## Ru2B3 in P63/mmc, #194, hafnium substituting for ruthenium, 1 in 16
r²SCAN+rVV10 results
ΔE_sub: 0.95 eV